Task: estimate the r2SCAN+rVV10//rev-vdW-DF2 result for surface-bound MoO₂I on silicon-terminated Mo₃Si(110) (remark: the same calculation in rev-vdW-DF2 missed its lab check on binding energies).
Answer: harmonic ΔG_ads at 200 °C, 10 Pa -3.38 eV, harmonic ΔG_ads at 300 °C, 10 Pa -3.07 eV and harmonic ΔG_ads at 400 °C, 10 Pa -2.76 eV

Task: estimate the r2SCAN-D4//ωB97X-D3(BJ) result for the gas-phase dissociation CH3CHFCH3 → iPr + F (parent molecule: 2-fluoropropane) (remark: not checked against measurements).
Answer: bond dissociation energy (BDE) at 0 K 4.70 eV

Task: estimate the PBE0-D3(BJ)//ωB97X-D3(BJ) result for gaseous CaBr2 (name: calcium dibromide) (remark: not checked against measurements).
Answer: IP_vert 9.59 eV, adiabatic IE 8.99 eV, vertical first electron affinity 0.99 eV, adiabatic EA 1.21 eV and anion vertical electron detachment energy (VEDE) 1.44 eV

Q: What does optB88-vdW//r2SCAN+rVV10 give for the reaction Ru(dmbd)(CO)2* + H2 → Ru(dmbd)(CO)(H2)* + CO (with the co-reactant's H-H bond parted) on Ru(dmbd)(CO)₂* on a-Al₂O₃ (7.2 OH per nm²), formed via Ru(dmbd)(CO)₃ → Ru(dmbd)(CO)₂* + CO (1.11 nm² of surface per supercell) (remark: not checked against measurements; one patch of a glass that a learned potential made; the slab has a lower form)?
A: The Ea from the adsorbed state is 1.65 eV, the ETS relative to the separated reactants is 1.51 eV, the ΔE, separated reactants → adsorbed products is 1.05 eV, the overall reaction energy, separated reactants to separated products is 1.44 eV and the byproduct desorption energy, E_des is 0.39 eV.

Task: estimate the r²SCAN result for substitutional Fe on the Ag site at the maximum of the generalized stacking fault energy (GSFE) curve for 1/6[112̄] slip on the (111) plane in silver (Fm3̄m, no. 225).
Answer: Q_Bader(Fe), site nearest the fault plane 0.50 e, nearest-neighbour distance of Fe at the site closest to the fault plane 2.794 angstrom, QTAIM charge of Fe at a site remote from the fault 0.50 e, distance between Fe and its closest neighboring atom, far from the fault 2.864 angstrom and relaxation volume far from the fault -3.4 Å3

Q: What does PBE0-D3(BJ)//ωB97X-D3(BJ) give for the gas-phase dissociative ionization e⁻ + Zr(NEtMe)4 → Zr(NEtMe)3⁺ (rearranged) + NEtMe + 2 e⁻ (remark: not checked against measurements)?
A: The 0 K thermochemical limit for the reaction is 8.38 eV.

Q: What does rev-vdW-DF2 give for Al(N(CH₃)₂)2F adsorbed on a (110)-oriented, aluminum-terminated Al₃Ta substrate (remark: this method missed its lab check on binding energies)?
A: The harmonic ΔG_ads at 200 °C, 10 Pa is -1.52 eV, the harmonic ΔG_ads at 300 °C, 10 Pa is -1.20 eV and the harmonic ΔG_ads at 400 °C, 10 Pa is -0.88 eV.

Task: estimate the PBE0-D3(BJ) result for the gas-phase reaction Ru(EtCp)(dmpd) + NH3 → Ru(EtCp)(NH2) + Hdmpd (dmpd: 2,4-dimethylpentadienyl).
Answer: absolute value of the TS imaginary frequency 956 cm-1, TS N-H bond distance (cleaving bond) 1.439 angstrom, TS Ru-C bond distance (cleaving bond) 3.445 angstrom, d(C-H) of the forming bond in the transition state 1.274 angstrom and d(Ru-N) of the forming bond in the transition state 2.068 angstrom

Q: What does r2SCAN with spin–orbit coupling + Boltzmann transport with a constant mean free path give for K₂Mg₅Sn₃ (I4/mmm, no. 139) (crystal structure from r2SCAN) (remark: the same calculation in r2SCAN missed its lab check; a component's sign depends on the scattering that is assumed; so anisotropic that a polycrystal's value can lie far from the mean)?
A: The weak-field ordinary Hall coefficient at 295 K with the magnetic field along the a axis is 40.2 ×10⁻¹⁰ m³/C, the ordinary Hall coefficient R0 in the low-field limit (T = 295 K, H ∥ c, negative for electrons) is 44.3 ×10⁻¹⁰ m³/C and the direction-averaged initial slope dρ_H/dB of the ordinary Hall resistivity at 295 K (negative if electron-like) is 41.5 ×10⁻¹⁰ m³/C.

Task: estimate the PBEsol ΔSCF on r2SCAN+rVV10 geometries result for a surface Mo atom (bonded to 2 O and 10 Mo, and to N of the adsorbate; 1.0 Å below the adsorbate-free surface's top heavy atom) beside intact adsorbed NO on half-monolayer (2×1) phase of O in triply coordinated sites on Mo(110) (surface concentration Γ = 0.89 nm⁻²) (remark: a bond of the surface opens).
Answer: binding energy Eb of the molybdenum 3d5/2 level with respect to the Fermi energy after calibration to one experimental line 228.46 eV and Mo 3d5/2 binding energy shift relative to the substrate peak 0.56 eV

Q: What does scalar-relativistic CCSD(T) give for an isolated pair of neutral B and Y atoms (lowest electronic state found, head-on collision, by centre-of-mass energy) (remark: not checked against measurements)?
A: The minimum interatomic separation R_min in a collision at 1 eV is 1.660 angstrom, the minimum interatomic separation R_min in a collision at 3 eV is 1.515 angstrom, the minimum interatomic separation R_min in a collision at 10 eV is 1.281 angstrom, the minimum interatomic separation R_min in a collision at 30 eV is 1.050 angstrom, the minimum interatomic separation R_min in a collision at 100 eV is 0.804 angstrom and the minimum interatomic separation R_min in a collision at 300 eV is 0.576 angstrom.

Task: estimate the HSE06-D3//r2SCAN+rVV10 result for TiCl₄ adsorbed on Cl-terminated Ge(111), with one Cl on each top Ge atom (undissociated, 0.80 molecules/nm²) (remark: not checked against measurements).
Answer: adsorption energy, negative when adsorption is favourable -0.41 eV

Task: estimate the r2SCAN+rVV10 result for the reaction SiMe3* → SiMe2* + Me* (further dissociation; following SiMe3(NMe2) → SiMe3* + NMe2*; the grafted Si is bonded to three Co of the surface) on clean Co(0001) (slab model with a 0.84 nm² lateral cell).
Answer: Bader charge of reacting Co (TS) -0.08 e, Bader charge of reacting Si (TS) 1.88 e and Bader charge of reacting C (TS) -0.47 e

Task: estimate the r2SCAN-D4//ωB97X-D3(BJ) result for the electron-induced cleavage of a free WCl₅(NH₂) molecule into neutral WCl₅, the NH₂⁺ fragment ion and 2 outgoing electrons (remark: not checked against measurements).
Answer: 0 K thermochemical limit for the reaction 13.47 eV

Q: What does r²SCAN give for an O atom (bonded to 2 In and 2 Zn at 2.00 to 2.25 Å) in amorphous InGaZnO4 (cooled at 3 K/ps) (defect-free, quenched sample 5) (remark: such values missed their lab check; a learned potential made the glass)?
A: The oxygen-17 quadrupolar coupling C_Q is 2.54 MHz and the asymmetry parameter η of the electric field gradient tensor is 0.75.

Q: What does PBEsol give for Y,Ce-codoped polar orthorhombic (Pca2_1) HfO₂ with Y on 6.25% and Ce on 3.12% of the cation sites and compensating vacancies on 1.56% of the O sites (0 GPa, one Hf₂₉Y₂CeO₆₃ quasirandom supercell, spatially uniform +P to −P switching, cross-plane oxygen motion through Pbcm) (remark: the same calculation in r2SCAN+rVV10 missed its lab check; real films switch at far lower fields)?
A: The ideal coercive field from the steepest point of the switching energy profile, forward is 17.3 MV/cm and the intrinsic coercive field from the maximum slope of the switching path, backward is 19.2 MV/cm.

Task: estimate the HSE06 on r2SCAN geometries result for a Ga atom (bonded to 4 O; 3.59 Å from the defect) at interstitial H (charge -1; as H on metal; nearest metals Ga at 1.6 Å, Zn at 1.8 Å, Ga at 2.9 Å, Ga at 3.2 Å and Zn at 3.2 Å) in amorphous Ga-Zn oxide (Ga:Zn = 2:1) (remark: such values missed their lab check; a learned potential made the glass; usually not the lowest form at this charge; includes a lasting rearrangement of the glass).
Answer: ⁷¹Ga C_Q -13.3 MHz

Task: estimate the r2SCAN ΔSCF on r2SCAN+rVV10 geometries result for an F atom (bonded to Si of the surface; one of 2 alike) of reacted octafluorocyclobutane (split into C4F6 (with no bond to the surface) and 2 × F (on Si)) on clean NiSi(010) surface (indexed in Pnma with b as the shortest axis) (surface concentration Γ = 0.89 nm⁻²) (remark: not checked against measurements; the thin slab distorts; the surface is metastable, as it has a lower form; other products may be lower).
Answer: ΔEB(F 1s) relative to C-bonded F in C₄F₈ gas with the surface's pre-adsorption work function added -4.98 eV, initial-state part of BE(F 1s) + Φ(adsorbate-free surface) − BE(1s of C-bonded F in C₄F₈ gas) -2.05 eV and final-state contribution to the F 1s core-level shift relative to F bonded to C in gas-phase C₄F₈, with the work function of the adsorbate-free surface added -2.93 eV

Q: What does r²SCAN give for O-site N in amorphous In-Zn mixed oxide ([In]:[Zn] = 5:1) (charge -1, as a nitride ion, with N bonded to In at 2.08 Å, In at 2.12 Å, In at 2.15 Å, In at 2.21 Å) (remark: a learned potential made the glass)?
A: The highest local vibrational mode frequency of the defect (harmonic, frozen host) is 660 cm-1 and the QTAIM charge of that N atom is -1.54 e.

Task: estimate the PBEsol on r2SCAN geometries result for the extrinsic stacking fault (ESF) on (111) in aluminum antimonide (F4̄3m, no. 216).
Answer: change in electron potential energy across the fault in the direction of the cation face 0.009 eV

Q: What does LDA on r2SCAN geometries give for the coherent twin boundary on (111) in GaN (F-43m) (a rotation twin)?
A: The change in electron potential energy across the fault in the direction of the cation face is 0.079 eV.

Q: What does r2SCAN+rVV10 give for a zero-bias junction of w-Al₀.₆₇Sc₀.₃₃N(0001) with C-terminated TiC(111) on both sides (8 cation planes thick, ordered alloy with zigzag chains of the rarer cation, rock-salt TiC strained to fit the film, single domain, planes counted from the interface that the polarization points away from) (remark: not checked against measurements; the electrode is strained by up to 7.1%; an electrode reconstructed; an interface reacted)?
A: The plane-resolved DOS at E = EF in cation plane no. 7 is 0.0040 per eV per cation and the plane-resolved DOS at E = EF in cation plane no. 8 is 0.011 per eV per cation.

Task: estimate the B2GP-PLYP-D3(BJ)//ωB97X-D3(BJ) result for gaseous MoCl4(NCMe)⁻ (quartet, anion of: (acetonitrile)tetrachloromolybdenum) (remark: the doublet is spin-contaminated, so the true gap may differ much).
Answer: electronic energy of the S = 1/2 state relative to the S = 3/2 state 0.55 eV

Task: estimate the rev-vdW-DF2//r2SCAN+rVV10 result for SiMe3(OH) adsorbed on Si(100)-(2×1), with one H on each dimer atom (undissociated, 0.85 molecules/nm²) (remark: not checked against measurements).
Answer: adsorption energy, negative when adsorption is favourable -0.37 eV